First-principles data

[r2SCAN] AgAlS₂ (P3m1, trigonal) (remark: doubtful: it includes the strain energy of another functional's geometry): enthalpy of formation = -0.85 eV per atom
[WC] Ni₂GeSi (P2₁/m, monoclinic) (remark: doubtful: it includes the strain energy of another functional's geometry): enthalpy of formation = -0.44 eV per atom
[LDA] TaMoS₃Se (P3m1, trigonal) (remark: doubtful: it includes the strain energy of another functional's geometry): enthalpy of formation = -1.07 eV per atom
[PBE] Ag₃In (P-6m2, hexagonal): enthalpy of formation = 0.03 eV per atom
[LAK] Ba₂HgH₆ (I4/mmm, tetragonal) (remark: doubtful: it includes the strain energy of another functional's geometry): enthalpy of formation = -0.30 eV per atom
[PBEsol] Ni₄Au₅Sn₃ (P3m1, trigonal): enthalpy of formation = -0.03 eV per atom
[PBEsol] BAl₃As₄ (Amm2, orthorhombic), ordered variant in Imm2: enthalpy of formation = -0.17 eV per atom
[PBE] InB₄AlSb₆ (Cm, monoclinic): enthalpy of formation = 0.42 eV per atom